{"compound": "ScOCl", "space_group": "P4/nmm", "method": "DFT-PBE", "ρ [g/cc]": 2.943, "mean nearest-neighbour (NN) spacing [angstrom]": 2.365, "lattice parameter a [angstrom]": 3.569, "⟨d⟩ from the Sc site to its 4 NNs [angstrom]": 2.078}
{"compound": "cubic ordered Ta0.5Nb0.5Co2", "space_group": "F-43m", "system": "-1% uniaxial strain along [001]", "method": "DFT-PBEsol", "ρ [g/cc]": 11.54, "mean nearest-neighbour (NN) spacing [angstrom]": 2.473, "d_min(Nb–first shell) [angstrom]": 2.737, "largest Nb–ligand distance in the first coordination shell [angstrom]": 2.877, "mean transverse normal strain [%]": 0.321}
{"compound": "monoclinic scandium yttrium aluminum nitride (ScYAl2N4)", "space_group": "Pm", "method": "DFT-PBE", "ρ [g/cc]": 3.753, "mean nearest-neighbour (NN) spacing [angstrom]": 1.967, "lattice parameter a [angstrom]": 5.354, "cell parameter along the b axis [angstrom]": 3.409, "unit cell dimension c [angstrom]": 5.913, "lattice angle β of the conventional cell [°]": 90.15}
{"compound": "Al4TeSe2S", "space_group": "R3m", "method": "PBE+D3(BJ)", "ρ [g/cc]": 3.519, "mean nearest-neighbour (NN) spacing [angstrom]": 2.472, "lattice parameter a [angstrom]": 3.772, "unit cell dimension c [angstrom]": 48.89, "⟨d⟩ from the Al site to its 4 NNs [angstrom]": 2.498}
{"compound": "orthorhombic zinc metasilicate", "space_group": "Ibam", "method": "DFT-PBE", "ρ [g/cc]": 3.256, "mean nearest-neighbour (NN) spacing [angstrom]": 1.702, "lattice parameter a [angstrom]": 9.470, "cell parameter along the b axis [angstrom]": 11.02, "unit cell dimension c [angstrom]": 5.532, "shortest interatomic distance involving Zn [angstrom]": 1.963, "expt.": "ZnSiO3 (ilmenite, R-3): density = 5.253 g/cm³ (X-ray density, powder X-ray diffraction)"}
{"compound": "zincblende tin monocarbide", "method": "DFT-r2SCAN", "ρ [g/cc]": 6.746, "mean nearest-neighbour (NN) spacing [angstrom]": 2.186, "lattice parameter a [angstrom]": 5.049, "shortest interatomic distance involving Sn [angstrom]": 2.186}
{"compound": "orthorhombic ordered ZnSe0.25Te0.75", "space_group": "Pmm2", "method": "DFT-PBEsol", "ρ [g/cc]": 5.668, "mean nearest-neighbour (NN) spacing [angstrom]": 2.539, "lattice parameter a [angstrom]": 4.222, "cell parameter along the b axis [angstrom]": 8.448, "unit cell dimension c [angstrom]": 5.941, "⟨d⟩ from the Zn site to its 4 NNs [angstrom]": 2.583}
{"compound": "cubic Ca3CTe", "space_group": "Pm-3m", "system": "-1.5% uniaxial strain along [001]", "method": "DFT-PBEsol", "ρ [g/cc]": 3.574, "mean nearest-neighbour (NN) spacing [angstrom]": 2.668, "d_min(Te–first shell) [angstrom]": 3.485, "largest Te–ligand distance in the first coordination shell [angstrom]": 3.516, "mean transverse normal strain [%]": 0.257}
{"compound": "tetragonal tin silicide (SnSi2)", "space_group": "I4/mmm", "method": "DFT-PBEsol", "ρ [g/cc]": 5.163, "mean nearest-neighbour (NN) spacing [angstrom]": 2.684, "lattice parameter a [angstrom]": 3.315, "unit cell dimension c [angstrom]": 10.24, "shortest interatomic distance involving Sn [angstrom]": 3.018}
{"compound": "orthorhombic Ga4NAs2Sb", "space_group": "Pmm2", "method": "DFT-PBEsol", "ρ [g/cc]": 5.729, "mean nearest-neighbour (NN) spacing [angstrom]": 2.232, "lattice parameter a [angstrom]": 3.854, "cell parameter along the b axis [angstrom]": 7.873, "unit cell dimension c [angstrom]": 5.392, "⟨d⟩ from the N site to its 4 NNs [angstrom]": 2.061}
{"compound": "tetragonal ordered Ga0.8Al0.2P", "space_group": "I-4", "method": "DFT-PBEsol", "ρ [g/cc]": 3.792, "mean nearest-neighbour (NN) spacing [angstrom]": 2.357, "lattice parameter a [angstrom]": 8.609, "unit cell dimension c [angstrom]": 5.445, "⟨d⟩ from the P site to its 4 NNs [angstrom]": 2.358}
{"compound": "CrFe3", "space_group": "P4/mmm", "method": "DFT-PBE", "remark": "doubtful", "ρ [g/cc]": 7.958, "mean nearest-neighbour (NN) spacing [angstrom]": 2.461, "lattice parameter a [angstrom]": 3.943, "unit cell dimension c [angstrom]": 2.946, "⟨d⟩ from the Cr site to its 8 NNs [angstrom]": 2.461}
{"compound": "SnHg4SeTe4", "space_group": "R3m", "method": "rev-vdW-DF2", "ρ [g/cc]": 8.957, "mean nearest-neighbour (NN) spacing [angstrom]": 3.014, "lattice parameter a [angstrom]": 4.293, "unit cell dimension c [angstrom]": 52.64, "⟨d⟩ from the Hg site to its 6 NNs [angstrom]": 3.041}
{"compound": "orthorhombic tungsten platinum silicide (WPtSi)", "space_group": "Pnma", "method": "DFT-PBEsol", "ρ [g/cc]": 15.76, "mean nearest-neighbour (NN) spacing [angstrom]": 2.381, "lattice parameter a [angstrom]": 5.952, "cell parameter along the b axis [angstrom]": 3.974, "unit cell dimension c [angstrom]": 7.253, "⟨d⟩ from the W site to its 15 NNs [angstrom]": 2.905}
{"compound": "hexagonal niobium tungsten selenide (NbW3Se8)", "space_group": "P-6m2", "method": "rev-vdW-DF2", "ρ [g/cc]": 8.446, "mean nearest-neighbour (NN) spacing [angstrom]": 2.561, "lattice parameter a [angstrom]": 3.338, "unit cell dimension c [angstrom]": 26.00, "⟨d⟩ from the Se site to its 3 NNs [angstrom]": 2.561}
{"compound": "orthorhombic potassium scandium zirconium oxide (KScZr2O6)", "space_group": "Pmm2", "method": "DFT-PBE", "ρ [g/cc]": 4.052, "mean nearest-neighbour (NN) spacing [angstrom]": 2.087, "lattice parameter a [angstrom]": 3.687, "cell parameter along the b axis [angstrom]": 7.979, "unit cell dimension c [angstrom]": 5.050, "⟨d⟩ from the Zr site to its 5 NNs [angstrom]": 2.043}
{"compound": "tetragonal potassium copper molybdenum nitride (KCuMoN2)", "space_group": "P-4m2", "method": "DFT-PBEsol", "ρ [g/cc]": 4.659, "mean nearest-neighbour (NN) spacing [angstrom]": 2.187, "lattice parameter a [angstrom]": 3.616, "unit cell dimension c [angstrom]": 6.177, "⟨d⟩ from the Mo site to its 4 NNs [angstrom]": 2.028}
{"compound": "trigonal strontium titanium silicide (SrTi2Si2)", "space_group": "P-3m1", "method": "DFT-PBE", "ρ [g/cc]": 3.309, "mean nearest-neighbour (NN) spacing [angstrom]": 2.719, "lattice parameter a [angstrom]": 4.246, "unit cell dimension c [angstrom]": 7.699, "⟨d⟩ from the Ti site to its 4 NNs [angstrom]": 2.592}
{"compound": "InC", "space_group": "Fm-3m", "method": "DFT-PBEsol", "ρ [g/cc]": 7.777, "mean nearest-neighbour (NN) spacing [angstrom]": 2.383, "lattice parameter a [angstrom]": 4.767, "⟨d⟩ from the In site to its 6 NNs [angstrom]": 2.383}
{"compound": "Ta3SnS8", "space_group": "Imm2", "method": "PBE+D3(BJ)", "ρ [g/cc]": 6.496, "mean nearest-neighbour (NN) spacing [angstrom]": 2.482, "lattice parameter a [angstrom]": 3.376, "cell parameter along the b axis [angstrom]": 23.60, "unit cell dimension c [angstrom]": 5.891, "⟨d⟩ from the Sn site to its 6 NNs [angstrom]": 2.599}
{"compound": "tetragonal strontium niobium tin oxide (Sr3Nb2SnO9)", "space_group": "P4/mmm", "method": "DFT-PBE", "ρ [g/cc]": 5.780, "mean nearest-neighbour (NN) spacing [angstrom]": 2.203, "lattice parameter a [angstrom]": 4.073, "unit cell dimension c [angstrom]": 12.32, "⟨d⟩ from the Nb site to its 6 NNs [angstrom]": 2.037}
{"compound": "orthorhombic copper zinc telluride (CuZnTe2)", "space_group": "Pmc2_1", "method": "DFT-PBE", "ρ [g/cc]": 5.836, "mean nearest-neighbour (NN) spacing [angstrom]": 2.584, "lattice parameter a [angstrom]": 4.196, "cell parameter along the b axis [angstrom]": 7.321, "unit cell dimension c [angstrom]": 7.116, "⟨d⟩ from the Te site to its 4 NNs [angstrom]": 2.611}
{"compound": "orthorhombic ordered Hf0.25Zr0.75S2", "space_group": "Pmmm", "method": "DFT-PBE", "ρ [g/cc]": 4.816, "mean nearest-neighbour (NN) spacing [angstrom]": 2.699, "lattice parameter a [angstrom]": 4.428, "cell parameter along the b axis [angstrom]": 6.245, "unit cell dimension c [angstrom]": 8.835, "⟨d⟩ from the S site to its 4 NNs [angstrom]": 2.707}
{"compound": "trigonal SiAl2", "space_group": "P-3m1", "method": "DFT-PBE", "ρ [g/cc]": 2.896, "mean nearest-neighbour (NN) spacing [angstrom]": 2.748, "lattice parameter a [angstrom]": 2.846, "unit cell dimension c [angstrom]": 6.706, "⟨d⟩ from the Si site to its 12 NNs [angstrom]": 2.797}